Calculated properties

| crystal | space group | case | functional | remark | core-level Ca 2p binding-energy shift (relative to Ca on Ga's site at charge -1) [eV] | initial-state part of the Ca 2p shift (relative to Ca on Ga's site at charge -1) [eV] | final-state (screening) part of the Ca 2p shift (relative to Ca on Ga's site at charge -1) [eV] |
|---|---|---|---|---|---|---|---|
| wurtzite GaN | P63mc | Ca on Ga's site next to S on N's site, charge 0, atom: Ca with 4 N at 2.19 to 2.56 Å and 1 S at 2.53 Å, part of the defect | r²SCAN ΔSCF | such values missed their lab check, which had only other elements | 0.28 | 0.38 | -0.10 |